| Formula | Space group | System | Method | Result |
|---|---|---|---|---|
| TlHfS2Cl | P21/m | (010) surface, 12.8 Å film | LDA | electron affinity 4.6 eV |
| NbSn$_{2}$S$_{4}$Se$_{2}$ | C2/m, #12 | sheet, 1 layer | optB88-vdW | work function 5.8 eV |
| InAlPAs | P2221 | - | r²SCAN | bulk modulus 73 GPa |
| V$_{2}$S$_{3}$ | R$\bar{3}$c, #167 | - | r²SCAN | volume 16 Å³/atom |
| Sr$_{3}$Mg$_{2}$Zn$_{7}$ | C2/m, #12 | - | PBEsol | energy of formation -0.2 eV/atom |
| MgCo$_{3}$Al$_{2}$ | - | (110) film, about 8 Å thick, with Tl for the outermost Al | PBEsol | net moment 0.4 μB/atom |
| WSeTe | C2/m, #12 | sheet, 1 layer | rVV10 | density of states within about 0.2 eV of the Fermi level 0.323 states/eV per atom |
| cassiterite (SnO$_{2}$) | - | arsenic dopant on an oxygen site, 3.12% As | r²SCAN | lattice constant a 4.826 Å; lattice constant c 3.225 Å; mean distance from the doped site to its 3 nearest neighbours 2.413 Å; change in volume per atom 3.553 % |
| Sc2NiAl8 | P4/mmm | Lu substituting for Sc, 1 in 8 | HSE06 | substitution energy 0.2 eV |
| LaPd$_{2}$Al$_{2}$ | P4/nmm, #129 | neutral palladium on the aluminum site (4-fold site), 30-atom cell, from the pure elements | SevenNet-0 (machine-learned potential) | defect formation energy 0.4 eV |
| AuSnSb | F$\bar{4}$3m, #216 | - | PBEsol | volume 25 Å³/atom |
| Ga2AlP2As | Pmm2 | neutral Ga vacancy (site 4 of 4), 24-atom cell | HSE06 | calculated widest gap near the Fermi level 1.371 eV; calculated gap between filled and empty levels 0.000 eV |